Calculated properties

Calculations on Cs1 Fe1 Mo2 O8 (space group P-3) (for T = 300 K) with r2SCAN+U yield a frequency ω at which the normalized cumulative κ_L reaches 50% of 62 cm⁻¹.

Calculations on rhodium sulfate (Rh2(SO4)3) (space group R-3) (for T = 300 K) with r²SCAN yield a frequency ω at which the normalized cumulative κ_L reaches 50% of 54 cm⁻¹ and a frequency ω at which the normalized cumulative κ_L reaches 90% of 182 cm⁻¹.

With r²SCAN, we obtain for Ca3Sc2Si3O12 (space group Ia-3d) (at 300 K) a frequency ω at which the normalized cumulative κ_L reaches 50% of 69 cm⁻¹ and a frequency ω at which the normalized cumulative κ_L reaches 90% of 219 cm⁻¹.

With r²SCAN, we obtain for N12 P6 S1 Zn4 (space group I-43m) (for T = 300 K) a frequency ω at which the normalized cumulative κ_L reaches 50% of 63 cm⁻¹ and a frequency ω at which the normalized cumulative κ_L reaches 90% of 132 cm⁻¹.

With r²SCAN, we obtain for Al7 O16 Sr6 (space group I-43d) (for T = 600 K) a frequency ω at which the normalized cumulative κ_L reaches 50% of 42 cm⁻¹ and a frequency ω at which the normalized cumulative κ_L reaches 90% of 77 cm⁻¹.

With r²SCAN, we obtain for chromium carbodiimide (Cr2(CN2)3) (space group R-3c) (for T = 300 K) a frequency ω at which the normalized cumulative κ_L reaches 50% of 95 cm⁻¹ and a frequency ω at which the normalized cumulative κ_L reaches 90% of 206 cm⁻¹.

Calculations on lithium guanidinate (CH4LiN3) (space group P21/c) (for T = 300 K) with r2SCAN+rVV10 yield a frequency ω at which the normalized cumulative κ_L reaches 50% of 81 cm⁻¹.

Calculations on BeAlSiO4(OH) (space group P21/c) (at 300 K) with r²SCAN yield a frequency ω at which the normalized cumulative κ_L reaches 90% of 246 cm⁻¹.

Calculations on scheelite-type potassium perrhenate (for T = 300 K) with r²SCAN yield a frequency ω at which the normalized cumulative κ_L reaches 90% of 344 cm⁻¹.

Calculations on ZnSO4·H2O (space group C2/c) (for T = 300 K) with r²SCAN yield a frequency ω at which the normalized cumulative κ_L reaches 90% of 197 cm⁻¹.

With r2SCAN+rVV10, we obtain for magnesium fluorosulfate (MgS2O6F2) (space group P-3) (for T = 300 K) a frequency ω at which the normalized cumulative κ_L reaches 50% of 63 cm⁻¹ and a frequency ω at which the normalized cumulative κ_L reaches 90% of 213 cm⁻¹.

Calculations on B2 Mg1 O7 U1 (space group Pbcm) (for T = 300 K) with r²SCAN yield a frequency ω at which the normalized cumulative κ_L reaches 50% of 54 cm⁻¹ and a frequency ω at which the normalized cumulative κ_L reaches 90% of 167 cm⁻¹.

With r²SCAN, we obtain for copper hydroxyphosphate (Cu2(PO4)(OH)) (space group P21/c) (for T = 300 K) a frequency ω at which the normalized cumulative κ_L reaches 50% of 58 cm⁻¹ and a frequency ω at which the normalized cumulative κ_L reaches 90% of 290 cm⁻¹.

Calculations on Ge1 O6 Si2 (space group C2/c) (for T = 600 K) with r²SCAN yield a frequency ω at which the normalized cumulative κ_L reaches 50% of 97 cm⁻¹ and a frequency ω at which the normalized cumulative κ_L reaches 90% of 388 cm⁻¹.

With r²SCAN, we obtain for Ga1 O3 P1 S1 (space group P1) (for T = 300 K) a frequency ω at which the normalized cumulative κ_L reaches 50% of 53 cm⁻¹ and a frequency ω at which the normalized cumulative κ_L reaches 90% of 119 cm⁻¹.

With r2SCAN+U, we obtain for Mn2(SO4)3 (space group R-3) (at 300 K) a frequency ω at which the normalized cumulative κ_L reaches 90% of 156 cm⁻¹.

With r²SCAN, we obtain for strontium magnesium tungstate (Sr2MgWO6) (space group I4/m) (for T = 300 K) a frequency ω at which the normalized cumulative κ_L reaches 50% of 141 cm⁻¹ and a frequency ω at which the normalized cumulative κ_L reaches 90% of 422 cm⁻¹.

Calculations on Cu7 La1 O12 (space group Im-3) (for T = 300 K) with r²SCAN yield a frequency ω at which the normalized cumulative κ_L reaches 50% of 66 cm⁻¹ and a frequency ω at which the normalized cumulative κ_L reaches 90% of 200 cm⁻¹.

Calculations on B1 Ba1 Li1 O3 (space group P21/c) (for T = 300 K) with r²SCAN yield a frequency ω at which the normalized cumulative κ_L reaches 90% of 138 cm⁻¹.

Calculations on C1 F2 N2 Sr2 (space group P-3m1) (for T = 300 K) with r²SCAN yield a frequency ω at which the normalized cumulative κ_L reaches 50% of 63 cm⁻¹.

With r2SCAN+U, we obtain for Mn3Cr4CmO12 (space group Im-3) (for T = 300 K) a frequency ω at which the normalized cumulative κ_L reaches 50% of 57 cm⁻¹ and a frequency ω at which the normalized cumulative κ_L reaches 90% of 311 cm⁻¹.

Calculations on α-cristobalite silica (space group P41212) (for T = 300 K) with r²SCAN yield a frequency ω at which the normalized cumulative κ_L reaches 50% of 90 cm⁻¹ and a frequency ω at which the normalized cumulative κ_L reaches 90% of 382 cm⁻¹.

With r²SCAN, we obtain for Au2 Ba1 O16 S4 (space group C2/m) (for T = 600 K) a frequency ω at which the normalized cumulative κ_L reaches 50% of 48 cm⁻¹ and a frequency ω at which the normalized cumulative κ_L reaches 90% of 678 cm⁻¹.

Calculations on F19 Mg6 Sr4 (space group I23) (for T = 300 K) with r²SCAN yield a frequency ω at which the normalized cumulative κ_L reaches 50% of 49 cm⁻¹ and a frequency ω at which the normalized cumulative κ_L reaches 90% of 343 cm⁻¹.

Calculations on Bi1 O6 Sb1 Ti1 (space group P312) (for T = 300 K) with r²SCAN yield a frequency ω at which the normalized cumulative κ_L reaches 50% of 103 cm⁻¹ and a frequency ω at which the normalized cumulative κ_L reaches 90% of 393 cm⁻¹.

Calculations on CaZn2Si2O7·H2O (space group Aea2) (at 300 K) with r²SCAN yield a frequency ω at which the normalized cumulative κ_L reaches 90% of 122 cm⁻¹.

Calculations on Ba4 Mn1 O12 Sb3 (space group Im-3m) (for T = 600 K) with r2SCAN+U yield a frequency ω at which the normalized cumulative κ_L reaches 50% of 59 cm⁻¹ and a frequency ω at which the normalized cumulative κ_L reaches 90% of 237 cm⁻¹.

Calculations on KAlP4O12 (space group C2/m) (at 300 K) with r²SCAN yield a frequency ω at which the normalized cumulative κ_L reaches 50% of 80 cm⁻¹.

With r²SCAN, we obtain for Li2C2 (space group Immm) (at 300 K) a frequency ω at which the normalized cumulative κ_L reaches 50% of 163 cm⁻¹.

With r²SCAN, we obtain for O24 P6 Sr1 Zr4 (space group R-3) (for T = 300 K) a frequency ω at which the normalized cumulative κ_L reaches 50% of 76 cm⁻¹ and a frequency ω at which the normalized cumulative κ_L reaches 90% of 269 cm⁻¹.

Calculations on Sm2O3 (space group Ia-3) (at 600 K) with r²SCAN yield a frequency ω at which the normalized cumulative κ_L reaches 50% of 46 cm⁻¹ and a frequency ω at which the normalized cumulative κ_L reaches 90% of 108 cm⁻¹.

Calculations on ammoniated mercury (Hg(NH2)Cl) (space group Pmma) (for T = 300 K) with r2SCAN+rVV10 yield a frequency ω at which the normalized cumulative κ_L reaches 50% of 47 cm⁻¹.